First-principles data

| crystal | theory | remark | result |
|---|---|---|---|
| Im-3m V(110) on Fd-3m MgSc2S4(100), fit 2 | r²SCAN+rVV10 | this method failed a lab check: work of separation | work of separation 2.22 J/m² |
| HoHg(110) [Pm-3m]/TbHg(110) [Pm-3m] | r²SCAN+rVV10 | - | work of separation 2.38 J/m²; shortest distance across 3.20 Å; contact potential 0.0684 eV |
| AlP(110) [F-43m]/Lu2WO6(100) [P2/c], lattice match 2 | r²SCAN+rVV10 | - | work of separation 1.49 J/m²; shortest distance across 1.75 Å; interface dipole 1.29 eV |
| YPd3(111) [Pm-3m]/Zr(0001) [P63/mmc] | r²SCAN+rVV10 | - | work of separation 3.71 J/m²; shortest distance across 2.73 Å; contact potential -0.256 eV |